Calculated properties

a MoSe₂ multilayer (N = 4) with the atomic-plane sequence AbA CaC AbA BcB (sites lettered from the bottom, anions in capitals) was studied in HSE06 on r2SCAN+rVV10 geometries (remark: not checked against measurements), where its calculated Eg equals 1.5 eV. The (111) face of scandium monosilicide (Cmcm, no. 63) (outer planes as cut: Si/Sc/Sc/Si at depths of 0.0/0.1/0.7/0.9 Å, axes: 4.0 × 9.9 × 3.7 Å) was studied in RPBE//rev-vdW-DF2 (remark: not checked against measurements), where its specific surface energy equals 1.1 J/m2. Fe_Mo–V_S complex in free-standing monolayer 2H-MoS₂ was studied in r2SCAN+rVV10 with spin–orbit coupling (remark: such values missed their lab check), where its (−/2−) defect level above the top of the valence band equals 2.40 eV, its (−/2−) defect level below the bottom of the conduction band equals -0.67 eV and its absolute (-1/-2) transition level (vacuum level = 0) equals -3.72 eV. the reaction Rh(C2H4)2(Cp)* → Rh(cyclo[CCHCHCHCH])(C2H4)2* + H* on Rh(211) precovered with 15.7 H per nm² (1.78 nm² cell) was studied in optB88-vdW//rev-vdW-DF2 (remark: the same calculation in rev-vdW-DF2 missed its lab check on clean surfaces' barriers; the clean surface was searched harder than the layer; it binds differently on the clean surface; the clean surface's value is doubtful), where its coverage-induced shift of the transition-state energy from its clean-surface value, both relative to the gas phase equals 1.97 eV. the gas-phase dissociative electron attachment e⁻ + TeMe(NHMe) → Te(NHMe)⁻ + CH3 was studied in r2SCAN-D4//ωB97X-D3(BJ) (remark: not checked against measurements), where its thermochemical reaction threshold ΔE(0 K) equals 0.41 eV. A Zn atom (bonded to 4 O; to 5 O without the defect; 2.44 Å from the defect) at an O vacancy (charge 0; the missing O was bonded to 3 In and 1 Zn; nearest metals In at 1.8 Å, Zn at 2.4 Å, In at 2.6 Å, In at 2.7 Å and In at 3.0 Å) in amorphous indium zinc oxide with an atomic In:Zn ratio of 5:1 was studied in LAK on r2SCAN geometries (remark: such values missed their lab check; a learned potential made the glass; it may ionize in a larger cell), where its C_Q(⁶⁷Zn) equals 36.3 MHz. a single Re adatom on freestanding graphene with a four-atom hole (one C and its three neighbours) passivated by one H per rim atom (6 rim atoms) was studied in r2SCAN+rVV10 (remark: not checked against measurements; a trap on the path costs more to leave; assumes that the spin changes freely; leaving the opening costs more), where its Eb for penetration through the sheet, from the landing site equals 0.44 eV. Within r2SCAN ΔSCF, the O atom (of those within 4 Å) whose 1s level changes most at an O vacancy (charge +2) in In-Ga-Zn oxide (amorphous, 1:1:2 metal atomic ratio) (remark: not checked against measurements; a learned potential made the glass; without the cell's charged background, about 0.2 eV higher per unit of positive charge; some sites aren't minima in HSE06; most sites include a lasting rearrangement of the glass) is found to have a mean O 1s core-level binding-energy shift over 19 sites (relative to the O mean in the defect-free film) of 0.26 eV, an O 1s core-level binding energy shift relative to the O average in the defect-free film (minimum over 19 sites) of -0.94 eV, an O 1s chemical shift with respect to the average O 1s binding energy in the defect-free film, highest of 19 sites of 1.07 eV, an O 1s XPS binding energy shift from the oxygen average of the defect-free film, mean of the 3 sites coordinated to 1 Ga and 3 Zn of 0.88 eV and an average O 1s binding energy shift of the 5 O atoms coordinated by 1 In, 1 Ga and 2 Zn, with respect to the O average in the defect-free film of 0.30 eV. Within HISS, regular network O atom close to the interface of amorphous SiO₂ on amorphous InGaZnO₄ (6.4 Å into the amorphous InGaZnO4 from interface 1, total charge +1, reaction: O-H → H on another O, sought towards the channel's middle) (remark: one path at one site in one model; the start is hardly a minimum; not checked against measurements) is found to have a forward barrier height of 0.03 eV and a reaction energy (negative = exothermic) of -0.35 eV. Within ωB97M-V/SMD//B3LYP-D4, Si–N bond scission by NH₄⁺/HF₂⁻ in water for the Si(NHSiH₃)₂(OH)-NHSiH₃ cluster model of silicon nitride (3 further explicit waters, etchant at 1 mol/L, its parts already together, associative path) (remark: this method missed its lab check; the change with temperature is unreliable; ωB97M-V's Si-N barriers are far below those from measured etch rates) is found to have an overall free-energy barrier ΔG‡ (80 °C, largest climb from the reactants or any earlier minimum) of 68.5 kJ mol⁻¹ and a decadic logarithm of the Eyring–Polanyi rate per bond in s⁻¹ at 80 °C with the pre-formed etchant complex at 1 mol dm⁻³ of 2.7. wurtzite AlN with 8.33% Ca and 8.33% Zr on the cation sublattice ((0001) film at +1% biaxial strain, one quasi-random Al40Ca4Zr4N48 cell) was studied in r2SCAN+rVV10 (remark: this method missed its lab check), where its kt² equals 12.5 %. H* + Ta(C₂H₅)Cl₄* → C₂H₆* + TaCl₄* on Al-terminated Al₃Ta(110) was studied in harmonic transition-state theory on optB88-vdW//rev-vdW-DF2 (remark: the same calculation in rev-vdW-DF2 missed its lab check on barriers; a lower minimum lies just before the saddle), where its log10 of the forward reaction rate per site in s⁻¹ at unit coverages and 200 °C equals 9.2, its log10 of the forward reaction rate per site in s⁻¹ at unit coverages and 300 °C equals 9.9 and its log10 of the forward reaction rate per site in s⁻¹ at unit coverages and 400 °C equals 10.3. Within DFT (r2SCAN), a Ga atom (bonded to 5 O at 1.84 to 2.31 Å) in amorphous In-Ga-Zn oxide (In:Ga:Zn = 2:2:1) (defect-free, quenched sample 3) (remark: such values missed their lab check; a learned potential made the glass) is found to have a ⁷¹Ga quadrupole coupling C_Q (eQV_zz/h) of -23.6 MHz and a quadrupolar asymmetry parameter ηQ of 0.23. Within r2SCAN+rVV10, Cu_5 cluster on the clean W-terminated WC(0001) surface (lowest form found, unreacted with the surface) (remark: this method missed its lab check) is found to have a binding energy per atom relative to isolated adatoms (positive = bound) of 0.20 eV, a single-atom removal energy, referenced to an isolated adatom on the surface of 0.36 eV, an E/atom above the bulk metal of 0.11 eV, a cluster binding energy per atom with respect to atoms in vacuum (> 0 if bound) of 4.03 eV and a fragmentation energy into adsorbed clusters of 3 and 2 atoms of 0.62 eV. One impact of a neutral 50 eV Ar atom on Si(100)-(2×1), with one Cl on each dimer atom (incident along the normal, aimed at a point 0.1 Å from the highest atom, which is Cl, on a line that passes 0.10 Å from Cl 1.9 Å above the top and 0.67 Å from Si at the top, slab at 0 K, depths below the host's highest atom, negative above it) was studied in r2SCAN molecular dynamics (remark: one trajectory, not a mean), where its kinetic energy of the substrate at t = 54.7 fs equals 31.21 eV, its kinetic energy of the substrate at t = 92.1 fs equals 20.60 eV, its kinetic energy of the substrate at t = 133.7 fs equals 13.58 eV, its kinetic energy of the substrate at t = 173.9 fs equals 10.92 eV, its kinetic energy of the substrate at t = 215.9 fs equals 15.22 eV and its kinetic energy of the substrate at t = 256.8 fs equals 14.74 eV. An O atom (bonded to 1 In and 2 Ga; to 2 In and 2 Ga without the defect; 2.91 Å from the defect) at an O vacancy holding two H (charge 0; as two H on metals; the missing O was bonded to 2 In and 1 Ga; nearest metals Ga at 1.9 Å, In at 2.1 Å, In at 2.2 Å, Ga at 3.6 Å and In at 3.7 Å) in amorphous indium gallium oxide with an atomic In:Ga ratio of 1:1 was studied in DFT (r2SCAN) (remark: such values missed their lab check; a learned potential made the glass), where its ¹⁷O quadrupole coupling constant (C_Q) equals 4.37 MHz and its quadrupolar asymmetry parameter ηQ equals 0.24.